First-principles data

O6 Os1 Ru1 Sr1(11-20) (P312, trigonal), 7.9 Å film; HSE06 (remark: doubtful); valence band maximum below the vacuum level 5.82 eV
Ge3 Mn2 Pd1 Sc3(010) (Amm2, orthorhombic), 16.9 Å film; PBEsol (remark: not the ground state); specific surface energy 2.07 J m⁻²
MnRhNiAl (F-43m); PET-OMat-S (machine-learned potential); atomic volume 13.0 A^3/atom
Mo6 Ni1 Pt1 (P4/mmm, tetragonal), Nb_Mo center (next to 8 Mo and 4 Ni), 1 in 24; PBEsol; substitution energy 0.01 eV
cuprous chromite (CuCrO2) (C2/m, monoclinic), neutral Cu_Cr center, 32-atom cell; PBEsol; mean radial shift ⟨Δr⟩ of the defect's first neighbours (negative if inward) 0.067 Å; max. displacement of host atoms 0.094 Å
Bi1 In1 Te2 (R3m, rhombohedral), Hg_In center, 1 in 7; revTPSS (remark: doubtful: it includes the strain energy of another functional's geometry); substitution energy 0.35 eV
Co1 La8 Rh5 (I-4, tetragonal), Ru_Rh center (site 1 of 2), 1 in 10; WC; D(E) averaged from about 0.4 eV below to about 0.4 eV above E_F 0.607 states/eV per atom
Ba1 Si1 Sr1 (F-43m, cubic); MS-B86bl; calculated minimum direct band gap 0.374 eV
Cu1 S1 Te1 Y1(010) (P2_1/c, monoclinic), 3.7 Å film; SevenNet-0+D3(BJ) (machine-learned potential); specific surface energy 0.82 J m⁻²
V9Ir (C2/m), (110) surface, 7.9 Å film; HSEsol+SOC (remark: doubtful: it includes the strain energy of another functional's geometry); specific surface energy 3.25 J m⁻²
Al1 Mo4 Nb2 Ti1(10-10) (R-3m, rhombohedral), 5.2 Å film; HSE06; D(E) averaged from about 0.2 eV below to about 0.2 eV above E_F 0.683 states/eV per atom
Ag6 Mg1 Y1 (C2/m, monoclinic), neutral Va_Ag center (next to 8 Ag, 3 Mg and 1 Y), 32-atom cell, from the pure elements; r2SCAN+SOC (remark: doubtful: it includes the strain energy of another functional's geometry); formation energy E_f 0.82 eV
Ga3N2P (Cm), O substituting for N (site 3 of 4), 1 in 12; r²SCAN; lattice parameter a 12.70 Å; b 3.423 Å; cell parameter along the c axis 8.063 Å; mean dopant–neighbour distance over the 4 closest atoms 2.067 Å; atomic volume change ΔΩ/Ω_0 0.980 %
SrCa3Zn2 (P4mm), Cu substituting for Zn (next to 4 Ca and 4 Sr), 1 in 8; HSE06; D(E) averaged from about 0.4 eV below to about 0.4 eV above E_F 0.705 states/eV per atom
Cd2 Hg1 Se1 Te2 (C2, monoclinic), neutral Hg_Te center, 24-atom cell, from the pure elements; TM (remark: doubtful: it includes the strain energy of another functional's geometry); formation energy E_f 1.53 eV
Ni1 Pt3(110) (Pmmm, orthorhombic), 6.6 Å film; HSE12; E_vac − E_F 5.19 eV